Computed values

| Crystal | Symmetry | System | observed | Theory | Result |
|---|---|---|---|---|---|
| Fe-Co-Al compound FeCo4Al3 | P4/mmm | j: 0.4, double counting: fixed, bands: r2scan, kelvin: 600 | - | r²SCAN+DMFT at 600 K with J = 0.4 eV and a fixed double counting, paramagnetic | PM-state E_gap (DMFT) 0.0 eV; largest dynamically screened local magnetic moment along a single axis in the paramagnetic phase (DMFT) 1.30 μ_B; largest unscreened (instantaneous) local moment along one axis within DMFT 1.99 μ_B |
| calcium yttrium telluride CaY2Te4 | P2/m | - | - | DFT (r2SCAN) | crystal density 4.95 g/cm³; decomposition energy ΔE_d (compound minus competing phases) 11 meV per atom; E_coh 4.52 eV per atom |
| Mn2Zn5 | C2/c | - | - | DFT (r2SCAN) | crystal density 7.33 g/cm³; decomposition energy ΔE_d (compound minus competing phases) 41 meV per atom; E_coh 2.03 eV per atom; DOS at the Fermi level 0.39 per eV per atom |
| (101)-oriented L10 iron platinum surface | - | - | - | DFT (r2SCAN) | vacuum work function 4.74 eV |
| Hf2S3 | C2/m | - | - | DFT (r2SCAN) | formation enthalpy -1.76 eV per atom |
| ZnAl2S4 | Fd-3m | - | band gap = 3.42 eV (spinel) | hybrid DFT (HSE06) | calculated bandgap 3.43 eV |
| Fe-Co compound Fe2Co3 | I4/mmm | - | - | DFT (r2SCAN) | shear modulus 122 GPa; Young's modulus 304 GPa |
| thallium niobium oxide TlNbO4 | P2/c | - | - | DFT (r2SCAN) | shear modulus 49 GPa; Young's modulus 132 GPa |